First-principles data

DFT (r2SCAN) predicts that NaClO₂ (C2/c, no. 15) has an n-type DOS effective mass of 1.7 m₀, an effective conduction band density of states (300 K) of 5.8e+19 cm⁻³, an energy separation between the two lowest conduction bands of 0.00 eV, a hole effective mass mp* of 5.9 m₀, a valence band DOS mass of 6.4 m₀ and a 300 K effective density of valence-band states NV of 4.1e+20 cm⁻³. r2SCAN+rVV10 gives Hg₂InAlCl₄ (Cm, no. 8) an n-type DOS effective mass of 2.2 m₀, an effective conduction band density of states (300 K) of 8.4e+19 cm⁻³, an energy separation between the two lowest conduction bands of 0.36 eV, a hole effective mass mp* of 0.18 m₀, a valence band DOS mass of 0.47 m₀ and a 300 K effective density of valence-band states NV of 8.1e+18 cm⁻³. r2SCAN+U+rVV10 gives BaSr₂MnBr₈ (P2/m, no. 10) an n-type DOS effective mass of 0.28 m₀, an effective conduction band density of states (300 K) of 3.7e+18 cm⁻³, an energy offset of the next same-spin conduction band of 1.00 eV, an energy distance to the bottom of the conduction band of opposite spin of 0.28 eV, a hole effective mass mp* of 2.9 m₀ and a valence band DOS mass of 2.6 m₀. r2SCAN+rVV10 gives Cs2P3Se6 (P21/c) an n-type DOS effective mass of 0.93 m₀, an effective conduction band density of states (300 K) of 2.2e+19 cm⁻³, an energy separation between the two lowest conduction bands of 0.00 eV, a hole effective mass mp* of 2.1 m₀, a valence band DOS mass of 3.1 m₀ and a 300 K effective density of valence-band states NV of 1.4e+20 cm⁻³. r2SCAN+rVV10 gives C3H7N3O5 (C2/c) an n-type DOS effective mass of 10 m₀, an effective conduction band density of states (300 K) of 8.1e+20 cm⁻³, an energy separation between the two lowest conduction bands of 0.00 eV, a hole effective mass mp* of 6.3 m₀, a valence band DOS mass of 9.1 m₀ and a 300 K effective density of valence-band states NV of 6.9e+20 cm⁻³. DFT (r2SCAN) gives SrPuV2O8 (I-4m2) an n-type DOS effective mass of 5.5 m₀, an effective conduction band density of states (300 K) of 3.3e+20 cm⁻³, an energy offset of the next same-spin conduction band of 0.04 eV, an energy distance to the bottom of the conduction band of opposite spin of 0.97 eV, a hole effective mass mp* of 8.8 m₀ and a valence band DOS mass of 9.4 m₀. DFT (r2SCAN) predicts that LaTaRh₂Sb₂ (Pmn2₁, no. 31) has an n-type DOS effective mass of 0.86 m₀, an effective conduction band density of states (300 K) of 2e+19 cm⁻³, an energy separation between the two lowest conduction bands of 0.00 eV, a hole effective mass mp* of 1.5 m₀, a valence band DOS mass of 2.5 m₀ and a 300 K effective density of valence-band states NV of 1e+20 cm⁻³. DFT (r2SCAN) gives GaGeV₈S₁₆ (P-4m2, no. 115) an n-type DOS effective mass of 2.8 m₀, an effective conduction band density of states (300 K) of 1.2e+20 cm⁻³, an energy offset of the next same-spin conduction band of 0.03 eV, an energy distance to the bottom of the conduction band of opposite spin of 0.10 eV, a hole effective mass mp* of 4.8 m₀ and a valence band DOS mass of 2.7 m₀. r2SCAN+rVV10 gives ZrP₂Se₆ (P4₂/m, no. 84) an n-type DOS effective mass of 0.82 m₀, an effective conduction band density of states (300 K) of 1.9e+19 cm⁻³, an energy separation between the two lowest conduction bands of 0.28 eV, a hole effective mass mp* of 0.64 m₀, a valence band DOS mass of 2.6 m₀ and a 300 K effective density of valence-band states NV of 1.1e+20 cm⁻³. r2SCAN+rVV10 gives C₂₀H₁₀Cl₂N₂ (C2/c, no. 15) an n-type DOS effective mass of 3.6 m₀, an effective conduction band density of states (300 K) of 1.7e+20 cm⁻³, an energy separation between the two lowest conduction bands of 0.00 eV, a hole effective mass mp* of 3.0 m₀, a valence band DOS mass of 6.3 m₀ and a 300 K effective density of valence-band states NV of 4e+20 cm⁻³. DFT (r2SCAN) predicts that Li₄Y₃BiS₈ (R-3m, no. 166) has an n-type DOS effective mass of 1.0 m₀, an effective conduction band density of states (300 K) of 2.5e+19 cm⁻³, an energy separation between the two lowest conduction bands of 0.00 eV, a hole effective mass mp* of 0.76 m₀, a valence band DOS mass of 2.3 m₀ and a 300 K effective density of valence-band states NV of 8.5e+19 cm⁻³. r2SCAN+rVV10 predicts that C₁₄H₈N₂ (P2₁/c, no. 14) has an n-type DOS effective mass of 3.1 m₀, an effective conduction band density of states (300 K) of 1.4e+20 cm⁻³, an energy separation between the two lowest conduction bands of 0.03 eV, a hole effective mass mp* of 4.4 m₀, a valence band DOS mass of 3.7 m₀ and a 300 K effective density of valence-band states NV of 1.8e+20 cm⁻³. r2SCAN+U predicts that CoAu2F8 (P21/c) has an n-type DOS effective mass of 6.1 m₀, an effective conduction band density of states (300 K) of 3.8e+20 cm⁻³, an energy offset of the next same-spin conduction band of 0.00 eV, a valence band DOS mass of 21 m₀, a 300 K effective density of valence-band states NV of 2.3e+21 cm⁻³ and a VB1–VB2 splitting in the spin channel of the VBM of 0.08 eV. DFT (r2SCAN) gives Ca₃ZrSi₂O₉ (P2₁/c, no. 14) an n-type DOS effective mass of 6.2 m₀, an effective conduction band density of states (300 K) of 3.9e+20 cm⁻³, an energy separation between the two lowest conduction bands of 0.00 eV, a hole effective mass mp* of 5.1 m₀, a valence band DOS mass of 6.2 m₀ and a 300 K effective density of valence-band states NV of 3.9e+20 cm⁻³. DFT (r2SCAN) gives ZnC₂O₄ (P2₁/c, no. 14) an n-type DOS effective mass of 6.7 m₀, an effective conduction band density of states (300 K) of 4.3e+20 cm⁻³, an energy separation between the two lowest conduction bands of 0.00 eV, a hole effective mass mp* of 1.5 m₀, a valence band DOS mass of 5.7 m₀ and a 300 K effective density of valence-band states NV of 3.4e+20 cm⁻³. r2SCAN+rVV10 predicts that K₂Ca₃Br₈ (C2/m, no. 12) has an n-type DOS effective mass of 0.42 m₀, an effective conduction band density of states (300 K) of 6.8e+18 cm⁻³, an energy separation between the two lowest conduction bands of 0.32 eV, a hole effective mass mp* of 7.9 m₀, a valence band DOS mass of 9.5 m₀ and a 300 K effective density of valence-band states NV of 7.4e+20 cm⁻³.